Mg17CuZn11 [Cm] by r2SCAN → calculated E_gap 0.00 eV
ZrRhPtIn [I-4m2] by r2SCAN → rigidity modulus 65.5 GPa, E-modulus 175 GPa, Poisson coefficient 0.34, density ρ 12.1 g/cc, K 181 GPa, elastic anisotropy index Aᵁ 1.0
Pu2RhCu3 [R-3m] by r2SCAN → ρλ along the worst axis 26.3 ×10⁻¹⁶ Ω m²
Ba2MgAu4Si3 [P-4m2, #115] by r2SCAN → Ba 5d partial density of states at the Fermi level per eV per Ba atom 0.45, Au 5d partial density of states at the Fermi level per eV per Au atom 0.10, Si 3p partial density of states at the Fermi level per eV per Si atom 0.47
K3ZnF5 [I4/mcm, #140] by r2SCAN → calculated E_gap 5.10 eV
Ba2NiN2 [I4/mmm] by r2SCAN shifted to the HSE06 gap → ordinary-ray index of refraction at a wavelength of 589 nm 3.07, refractive index along the c axis at 589 nm 3.44
C2H3N3S [P2_1/c, #14] by r2SCAN+rVV10 → energy separation ΔE to the next valence band 0.00 eV
W3Al4Ge2 [C2, #5] by r2SCAN → reflectivity at 450 nm 42 %, reflectivity at 550 nm 44 %, reflectivity at 633 nm 46 %, reflectivity at 650 nm 45 %
LiSiBO4 [I-4, #82] by r2SCAN → electric field gradient Vzz at B -0.087 ×10²¹ V/m², B quadrupolar asymmetry parameter ηQ 0.00, magnitude of the B quadrupole coupling constant 0.085 MHz, highest B NQR frequency 0.043 MHz, electric field gradient Vzz at O 8.71 ×10²¹ V/m², O quadrupolar asymmetry parameter ηQ 0.50
Sc4MnRh5 [P4/mmm, #123] by r2SCAN → number of electrons in occupied 3d states per Sc atom 1.8, occupied Sc 3d band centre relative to EF -2.56 eV, number of electrons in occupied 3d states per Mn atom 5.5, occupied Mn 3d band centre relative to EF -2.73 eV, number of electrons in occupied 4d states per Rh atom 8.4, occupied Rh 4d band centre relative to EF -2.69 eV
RaThAs2 [R-3m] by r2SCAN+rVV10 → first-neighbor distance r(Th–As) 3.02 Å, first-neighbor distance r(Ra–As) 3.42 Å
Y2ZnAl3 [Fmmm, #69] by r2SCAN → reflectivity at 450 nm 49 %, reflectivity at 550 nm 45 %, reflectivity at 633 nm 46 %, reflectivity at 650 nm 47 %
Sn6SiO8 [F-43m, #216] by r2SCAN shifted to the HSE06 gap → direct absorption coefficient at 589 nm 0.00 per μm, ideal solar cell efficiency for a 0.5 μm thick absorber with direct absorption only 6.6 %
Ta4W3Al [Pmmm, #47] by r2SCAN → Fermi-level DOS including spin-orbit effects 0.50 per eV per atom, cohesive energy including spin-orbit coupling 7.20 eV/atom
SrCaMgAg [F-43m, #216] by r2SCAN → Drude plasma frequency 5.08 eV, RMS Fermi velocity 5.98 ×10⁵ m/s, product of resistivity and mean free path 12.9 ×10⁻¹⁶ Ω m²
MgTiNi4 [F-43m] by r2SCAN → NN Ni–Ni separation 2.35 Å, first-neighbor distance r(Mg–Ni) 2.77 Å, first-neighbor distance r(Ti–Ni) 2.77 Å